Mn3Pt (P63/mmc), (0001) surface, 7.9 Å film | DFT-PBE (remark: doubtful: it includes the strain energy of another functional's geometry) | E_surf: 2.61 J m⁻²
BAs (Fmm2), sheet, 4 layers | DFT-HSE06 | ionization potential (IP): 4.88 eV
InAlP2 (R3m), (11-20) surface, 4.0 Å thick layer | DFT-HSE06 | ionization potential (IP): 6.22 eV
FePtNi (P3m1), (11-20) surface, 6.6 Å thick layer | DFT-PBEsol | N(E) within ~0.2 eV of EF: 0.971 states/eV per atom | spin polarisation near the Fermi level: -45.01 % | max. atomic spin moment ms: 3.022 μB
rocksalt CdSe | optB88-vdW | vL (polycrystal): 3.904 km/s | transverse sound velocity vt of the polycrystalline aggregate: 2.106 km/s | Debye temperature derived from elastic moduli: 242.8 K [experimental value: CdSe (P63mc): longitudinal speed of sound 3.86 km/s (300 K), transverse speed of sound 1.54 km/s (300 K), Debye temperature 180 K]
In4AlP2As3 (I-4m2), (100) surface, 4.2 Å thick layer | DFT-PBEsol | ionization potential (IP): 5.25 eV
In3GaN4 (R3m), (11-20) surface, 5.2 Å thick layer | DFT-HSE06 | ionization potential (IP): 5.70 eV
MnB2 (P6/mmm), Zr substituting for Mn, 1 in 8 | LAK (remark: doubtful: it includes the strain energy of another functional's geometry) | ΔE_sub: -1.02 eV
Ir2GeSi (P21) | DFT-PBE | volume per atom: 14.3 Å3/atom
HfZrN (Pmn21), neutral Hf-site vacancy, 24-atom supercell | DFT-r2SCAN | mean outward NN displacement Δr around the defect: 0.055 Å | maximum displacement of a host atom from its unrelaxed position: 0.131 Å
Li4Zn3CdAs4 (P-43m) | DFT-PBE | conduction-band effective mass: 0.03 m_e
LuScSi2O7 (C2), neutral interstitial Lu, 33-atom supercell | AM05 | cell spin magnetic moment: 0.998 μB | max. atomic spin moment ms: 0.227 μB